With HSE06 on r²SCAN geometries, we obtain for an H atom (neighbours Ga at 1.68 Å (which has 2 O), Ga at 1.85 Å (4 O); nearest O at 2.33 and 2.52 Å) at an O vacancy with one H 2.7 Å away (charge -1; as H on metal; the missing O was bonded to 1 In, 1 Ga and 1 Zn; the metals nearest to the vacant site are In at 1.3 Å, Ga at 1.6 Å, Zn at 2.7 Å, In at 3.1 Å and Ga at 3.4 Å) in InGaZnO4 quenched into the amorphous state at 270 K ps⁻¹ (remark: such values missed their lab check, which had only other elements; a learned potential made the glass; metals trap two of the electrons, and in HSE06 such forms are almost never as stable as charge +1) a C_Q(²H) of 0.072 MHz and an EFG asymmetry parameter η of 0.14.

With r2SCAN, we obtain for an H atom (neighbours Ga at 1.66 Å (which has 3 O), Zn at 1.73 Å (3 O); nearest O at 2.83 and 2.86 Å) at an O vacancy holding two H (charge +2; as one H on metal and a hydroxyl; the missing O was bonded to 2 Ga and 1 Zn; nearest metals Zn at 1.7 Å, Ga at 1.8 Å, Ga at 3.0 Å, Ga at 3.1 Å and Ga at 3.6 Å) in amorphous Ga-Zn oxide (Ga:Zn = 1:1) (remark: such values missed their lab check, which had only other elements; a learned potential made the glass; includes a lasting rearrangement of the glass) a C_Q(²H) of 0.066 MHz and an EFG asymmetry parameter η of 0.43.

Calculations on an H atom (neighbours Zn at 1.62 Å (which has 3 O), Ga at 1.76 Å (4 O); nearest O at 2.25 and 2.48 Å) at interstitial H (charge -1; as H on metal; nearest metals Zn at 1.6 Å, Ga at 1.8 Å, Ga at 2.7 Å, Ga at 2.8 Å and Ga at 2.8 Å) in amorphous Ga-Zn-O with Ga:Zn = 5:1 with LAK on r²SCAN geometries (remark: such values missed their lab check, which had only other elements; a learned potential made the glass; usually not the lowest form at this charge) yield a C_Q(²H) of 0.077 MHz and an EFG asymmetry parameter η of 0.20.

Calculations on an H atom (of a hydroxyl; nearest O at 0.984 and 1.85 Å; its O has Ga at 1.89 Å (which has 4 O), Ga at 1.97 Å (5 O)) at interstitial H (charge +1; as a hydroxyl; nearest metals Ga at 2.3 Å, Ga at 2.4 Å, In at 2.8 Å, Ga at 2.9 Å and In at 3.0 Å) in amorphous mixed oxide of indium, gallium and zinc in the atomic proportions 1:2:1 with LAK on r²SCAN geometries (remark: such values missed their lab check, which had only other elements; a learned potential made the glass; includes a lasting rearrangement of the glass) yield a C_Q(²H) of 0.235 MHz and an EFG asymmetry parameter η of 0.16.

Calculations on an H atom (neighbours In at 1.95 Å (which has 5 O), In at 1.99 Å (5 O); nearest O at 2.78 and 2.80 Å) at an O vacancy holding two H (charge +2; as one H on metal and a hydroxyl; the missing O was bonded to 2 In and 2 Zn; nearest metals In at 2.1 Å, In at 2.2 Å, Zn at 2.6 Å, Zn at 3.1 Å and Zn at 3.2 Å) in amorphous mixed oxide of indium, gallium and zinc in the atomic proportions 2:1:3 with HSE06 on r²SCAN geometries (remark: such values missed their lab check, which had only other elements; a learned potential made the glass; the sign means little, as η is near 1) yield a C_Q(²H) of -0.029 MHz and an EFG asymmetry parameter η of 0.89.

With r2SCAN, we obtain for an H atom (neighbours Zn at 1.58 Å (which has 3 O), Zn at 1.70 Å (4 O); nearest O at 2.24 and 2.53 Å) at an O vacancy with one H 4.2 Å away (charge -1; as H on metal; the missing O was bonded to 4 Zn; the metals nearest to the vacant site are Zn at 1.5 Å, Zn at 1.7 Å, In at 2.1 Å, Zn at 2.7 Å and Zn at 3.3 Å) in amorphous mixed oxide of indium, gallium and zinc in the atomic proportions 1:1:4 (remark: such values missed their lab check, which had only other elements; a learned potential made the glass; it may ionize in a larger cell; metals trap two of the electrons, and in HSE06 such forms are almost never as stable as charge +1) a C_Q(²H) of 0.068 MHz and an EFG asymmetry parameter η of 0.53.

Calculations on an H atom (of a hydroxyl; nearest O at 0.972 and 1.96 Å; its O has Ga at 1.87 Å (which has 4 O), Ga at 2.06 Å (5 O)) at interstitial H (charge +1; as a hydroxyl; nearest metals Ga at 2.4 Å, Ga at 2.5 Å, Ga at 2.6 Å, Ga at 2.8 Å and Ga at 3.1 Å) in amorphous In-Ga-O with In:Ga = 1:5 with LAK on r²SCAN geometries (remark: such values missed their lab check, which had only other elements; a learned potential made the glass; includes a lasting rearrangement of the glass) yield a C_Q(²H) of 0.267 MHz and an EFG asymmetry parameter η of 0.07.

Calculations on an H atom (neighbours Zn at 1.63 Å (which has 3 O), Zn at 1.65 Å (3 O); nearest O at 2.75 and 2.83 Å) at an O vacancy holding one H (charge -1; as H on metal; the missing O was bonded to 4 Zn; nearest metals Zn at 1.9 Å, Zn at 2.0 Å, Zn at 2.1 Å, Zn at 2.2 Å and Zn at 3.4 Å) in amorphous Ga-Zn-O with Ga:Zn = 1:5 with r2SCAN (remark: such values missed their lab check, which had only other elements; a learned potential made the glass; it may ionize in a larger cell; metals trap two of the electrons, and in HSE06 such forms are almost never as stable as charge +1) yield a C_Q(²H) of 0.081 MHz and an EFG asymmetry parameter η of 0.25.

Calculations on an H atom (of a hydroxyl; nearest O at 0.983 and 1.76 Å; its O has Zn at 1.94 Å (which has 4 O), Zn at 2.03 Å (4 O), Zn at 2.26 Å (4 O)) at interstitial H (charge +1; as a hydroxyl; nearest metals Zn at 2.2 Å, Zn at 2.4 Å, Zn at 2.4 Å, Zn at 2.7 Å and In at 2.7 Å) in amorphous In-Zn-O with In:Zn = 1:5 with HSE06 on r²SCAN geometries (remark: such values missed their lab check, which had only other elements; a learned potential made the glass; includes a lasting rearrangement of the glass) yield a C_Q(²H) of 0.235 MHz and an EFG asymmetry parameter η of 0.06.